{"compound": "AgSrSbTe3", "space_group": "P2_1/m, #11", "method": "r²SCAN+rVV10", "electron band mass [mₑ]": 0.26}